Calculated properties

r2SCAN+rVV10 run on a shorted capacitor of polar (Pca21) ZrO2 (001) between O-ended IrO2(100) electrodes, 8 cation planes thick, rutile IrO2 strained to fit the film, single domain, polarization counted from cubic fluorite, polarized from bottom to top, with one O moved from the film's outermost layer into the electrode at the bottom interface, one per 80 Å², neutral cell, planes counted from the interface that the polarization points away from (remark: not checked against measurements; an electrode reconstructed; the film didn't stay uniform, so its phase and any polarization are only the starting ones) finished: band shift ΔE in cation layer 7 (defective minus pristine, Fermi levels aligned) = -0.06 eV, band shift ΔE in cation layer 8 (defective minus pristine, Fermi levels aligned) = -0.04 eV
r2SCAN+rVV10 run on a shorted capacitor of wurtzite AlN (0001) between MoSi2(110) electrodes, 8 cation planes thick, tetragonal MoSi2 strained to fit the film, abrupt single-domain model, polarized from bottom to top, with one N vacancy in the outermost layer at the top interface, one per 75 Å², neutral cell, planes counted from the interface that the polarization points away from (remark: not checked against measurements; an electrode reconstructed) finished: band shift ΔE in cation layer 7 (defective minus pristine, Fermi levels aligned) = 0.13 eV, band shift ΔE in cation layer 8 (defective minus pristine, Fermi levels aligned) = 0.04 eV